Computed values

| Formula | Symmetry | System | Method | Strain normal to the (0001) plane [%] |
|---|---|---|---|---|
| wurtzite CdS | - | +1.5% biaxial strain in the (0001) plane | r²SCAN | -1.459 |
| SnGe3S2Se2 | No. 160 | -1% biaxial strain in the (0001) plane | GGA-PBEsol | 1.165 |
| beta-NaS | - | +3% biaxial strain in the (0001) plane | GGA-PBEsol | -1.306 |
| CSi3 | No. 187 | +1.5% biaxial strain in the (0001) plane | r²SCAN | -0.438 |